DFT results

Hg<sub>2</sub>ZnPbS<sub>4</sub> [I-42m] by TASK -> electron effective mass m* 0.32 m0
BiBa<sub>4</sub>TeSBr [I-4m2] by DFT (PBEsol) -> electron effective mass m* 0.33 m0
BiLi<sub>3</sub> [Immm] by DFT-LDA (remark: doubtful) -> electron effective mass m* 0.36 m0
AsPTe<sub>3</sub> [Cm] by mBEEF (remark: doubtful: the gap is so narrow that the bands may be inverted) -> electron effective mass m* 0.20 m0